Computed values

compound  case  functional  remark  result
trigonal yttrium oxyfluoride  point defect Li<sub>Y</sub>  HSE06  this charge state isn't settled  distance from the Li atom to its nearest neighbour, F (charge +4) 1.92 Å; displacement of the Li atom from the lattice site (charge +4) 1.14 Å; distance from the Li atom to its nearest neighbour, F (charge +3) 1.93 Å; displacement of the Li atom from the lattice site (charge +3) 1.15 Å; distance from the Li atom to its nearest neighbour, F (charge +2) 1.99 Å; displacement of the Li atom from the lattice site (charge +2) 0.95 Å
rhombohedral aluminium fluoride  point defect Li<sub>Al</sub>  r²SCAN  this charge state isn't settled  distance from the Li atom to its nearest neighbour, F (charge +1) 1.86 Å; displacement of the Li atom from the lattice site (charge +1) 0.04 Å; distance from the Li atom to its nearest neighbour, F (charge -1) 1.76 Å; displacement of the Li atom from the lattice site (charge -1) 0.26 Å; distance from the Li atom to its nearest neighbour, F (charge -2) 1.92 Å; displacement of the Li atom from the lattice site (charge -2) 0.01 Å